formula	case	functional	remark	result
In-Zn-O in the amorphous phase (In:Zn at. ratio 1:3)	Zn atom (with a share of the trapped electrons; neighbours O at 1.92 and 1.94 Å; nearest metal Zn at 2.39 Å; 1.74 Å from the defect) at an O vacancy holding one H (charge -1; as H on metal; the missing O was bonded to 1 In and 3 Zn; nearest metals Zn at 1.5 Å, Zn at 1.7 Å, Zn at 1.8 Å, Zn at 2.6 Å and Zn at 2.9 Å)	LAK on r2SCAN geometries	such values missed their lab check; a learned potential made the glass; metals trap two of the electrons, and in HSE06 such forms are almost never as stable as charge +1	⁶⁷Zn NQCC (C_Q) 45.0 MHz; electric field gradient asymmetry parameter 0.26
amorphous InGaZnO4	Zn atom (bonded to 4 O; 3.24 Å from the defect) at interstitial H (charge -1; as H on metal; nearest metals Ga at 1.6 Å, In at 2.5 Å, In at 2.8 Å, In at 3.1 Å and Ga at 3.2 Å)	HSE06 on r2SCAN geometries	such values missed their lab check; a learned potential made the glass; usually not the lowest form at this charge; the sign means little, as η is near 1	⁶⁷Zn NQCC (C_Q) -20.0 MHz
Ga-Zn-O in the amorphous phase (Ga:Zn at. ratio 1:1)	Zn atom (bonded to 4 O; 2.41 Å from the defect) at interstitial H (charge -1; as H on metal; nearest metals Ga at 1.6 Å, Zn at 2.4 Å, Ga at 3.0 Å, Ga at 3.2 Å and Zn at 3.3 Å)	HSE06 on r2SCAN geometries	such values missed their lab check; a learned potential made the glass; usually not the lowest form at this charge	⁶⁷Zn NQCC (C_Q) 23.1 MHz
non-crystalline In–Ga–Zn oxide with [In]:[Ga]:[Zn] = 1:1:4	Zn atom (bonded to 4 O; 2.80 Å from the defect) at an O vacancy holding one H (charge +1; as H on metal; the missing O was bonded to 4 Zn; nearest metals Zn at 1.9 Å, Zn at 2.1 Å, Zn at 2.4 Å, Zn at 2.8 Å and Zn at 2.9 Å)	LAK on r2SCAN geometries	such values missed their lab check; a learned potential made the glass	⁶⁷Zn NQCC (C_Q) 18.1 MHz
non-crystalline In–Ga–Zn oxide with [In]:[Ga]:[Zn] = 1:3:2	Zn atom (bonded to 4 O; 3.79 Å from the defect) at an O vacancy holding one H (charge -1; as H on metal; the missing O was bonded to 1 In, 1 Ga and 1 Zn; nearest metals Zn at 1.8 Å, In at 2.3 Å, Ga at 2.8 Å, Zn at 3.2 Å and Ga at 3.5 Å)	LAK on r2SCAN geometries	such values missed their lab check; a learned potential made the glass; metals trap two of the electrons, and in HSE06 such forms are almost never as stable as charge +1; includes a lasting rearrangement of the glass	⁶⁷Zn NQCC (C_Q) -20.3 MHz
In-Zn-O in the amorphous phase (In:Zn at. ratio 1:5)	Zn atom (bonded to 4 O; 2.65 Å from the defect) at interstitial H (charge +1; as a hydroxyl; nearest metals Zn at 2.4 Å, Zn at 2.5 Å, Zn at 2.5 Å, Zn at 2.6 Å and Zn at 2.7 Å)	LAK on r2SCAN geometries	such values missed their lab check; a learned potential made the glass; includes a lasting rearrangement of the glass	⁶⁷Zn NQCC (C_Q) 29.7 MHz
amorphous In-Ga-Zn oxide (In:Ga:Zn = 4:1:1)	Zn atom (bonded to 4 O; 3.70 Å from the defect) at an O vacancy (charge +2; the missing O was bonded to 1 In, 1 Ga and 2 Zn; nearest metals In at 2.3 Å, Zn at 2.4 Å, Zn at 2.5 Å, Ga at 3.1 Å and Zn at 3.2 Å)	HSE06 on r2SCAN geometries	such values missed their lab check; a learned potential made the glass; includes a lasting rearrangement of the glass	⁶⁷Zn NQCC (C_Q) 9.3 MHz
non-crystalline In–Ga–Zn oxide with [In]:[Ga]:[Zn] = 1:2:1	Zn atom (bonded to 5 O; to 4 O without the defect; 3.62 Å from the defect) at an O vacancy holding two H (charge 0; as two H on metals; the missing O was bonded to 1 In, 2 Ga and 1 Zn; nearest metals Ga at 1.8 Å, Ga at 2.1 Å, In at 2.1 Å, Zn at 2.6 Å and Zn at 3.6 Å)	LAK on r2SCAN geometries	such values missed their lab check; a learned potential made the glass; the sign means little, as η is near 1	⁶⁷Zn NQCC (C_Q) -22.6 MHz